{"formula": "amorphous HfO2 layer between (001)-oriented TiN electrodes", "case": "Ti atom (bonded to 1 O at 1.89 Å and 5 N at 2.05 to 2.16 Å; bonded to the added O; in the electrode's outer plane) at interstitial O (1.7 Å into the amorphous HfO2 from the electrode's outer plane) in a stack", "xc": "PBEsol ΔSCF on r2SCAN geometries", "remark": "atoms' shifts narrowly missed their lab check; one small model of the interface; the stack has a lower, rebuilt form; includes a wider rearrangement of the stack; atoms move off their sites", "XPS binding-energy shift of Ti 2p from the same atom's defect-free value [eV]": 0.10, "ΔE_B^initial(Ti 2p) vs. the same atom without the defect [eV]": -0.04, "screening part of the defect-induced Ti 2p core-level shift (same atom, with vs. without the defect) [eV]": 0.14}